V3Cr2B6 in Cmmm by r2SCAN -> B–B nearest-neighbor distance 1.73 angstrom, Cr–B nearest-neighbor distance 2.17 angstrom, V–B nearest-neighbor distance 2.20 angstrom
MgNiSi in Pnma by r2SCAN -> Ni–Si nearest-neighbor distance 2.31 angstrom, Mg–Ni nearest-neighbor distance 2.69 angstrom
CuMg30MnO32 in P4/mmm by r²SCAN+U -> Mg–O nearest-neighbor distance 2.01 angstrom, Cu–O nearest-neighbor distance 2.07 angstrom, Mn–O nearest-neighbor distance 2.16 angstrom
Ba2MnSnSe5 in Cmc21 by r²SCAN+rVV10 -> Sn–Se nearest-neighbor distance 2.50 angstrom, Mn–Se nearest-neighbor distance 2.68 angstrom, Ba–Se nearest-neighbor distance 3.20 angstrom
K2CdUS4 in P2/m by r²SCAN+rVV10 -> U–S nearest-neighbor distance 2.69 angstrom, Cd–S nearest-neighbor distance 2.75 angstrom, K–S nearest-neighbor distance 3.10 angstrom
Mn5Rh6Sb in Immm by r2SCAN -> Mn–Rh nearest-neighbor distance 2.61 angstrom, Rh–Sb nearest-neighbor distance 2.66 angstrom
Mg8Rh2Pt in C2/m by r2SCAN -> Mg–Rh nearest-neighbor distance 2.64 angstrom, Mg–Pt nearest-neighbor distance 2.73 angstrom
Rb3AgNi2Cl9 in P-3m1 by r²SCAN+U -> Ni–Cl nearest-neighbor distance 2.39 angstrom, Ag–Cl nearest-neighbor distance 2.58 angstrom, Rb–Cl nearest-neighbor distance 3.49 angstrom